Compound; Symmetry; System; expt.; Method; Result
Y6Ru4AgAu; I4/mmm; -; -; r2SCAN+SOC; theoretical band gap 0.00 eV
rhombohedral ZnCd4S2Se3; R3m, no. 160; ε_biax = +2% in the (0001) plane; -; LDA; volume 25.4 Å³/atom
orthorhombic GeSi3; Pmma, no. 51; +1% [100] uniaxial strain; -; GFN1-xTB (tight binding); theoretical band gap 0.32 eV
hexagonal ferrous sulfide (FeS); P63/mmc, no. 194; -; FeS (α, P-62c): formation enthalpy = -95.1 kJ/mol, or -0.493 eV/atom; AM05; energy of formation -0.34 eV/atom